First-principles data

Q: What does r2SCAN+rVV10//rev-vdW-DF2 give for the reaction MoOCl4(g) + 3/2 N2H4(g) → Mo(s) + 3/2 N2(g) + 4 HCl(g) + H2O(g) (remark: this method missed its lab check, putting depositions too far uphill)?
A: The reaction energy without zero-point or thermal corrections is 0.60 eV, the reaction free energy at 200 °C with each gas at 1 bar is -2.55 eV, the reaction free energy at 300 °C with each gas at 1 bar is -3.10 eV and the reaction free energy at 400 °C with each gas at 1 bar is -3.64 eV.